cubic Cu2O (#224), Ir_{Cu} center / DFT-HSE06 / distance from the Ir atom to its nearest neighbour, O (charge +1) 1.99 Å / displacement of the Ir atom from the lattice site (charge +1) 0.00 Å / distance from the Ir atom to its nearest neighbour, O (charge 0) 1.99 Å / displacement of the Ir atom from the lattice site (charge 0) 0.00 Å / distance from the Ir atom to its nearest neighbour, O (charge -1) 2.00 Å / displacement of the Ir atom from the lattice site (charge -1) 0.00 Å